## NaYbP2S6 in P-1, #2
r2SCANh results
total magnetic moment per atom: 0.10 Bohr magnetons per atom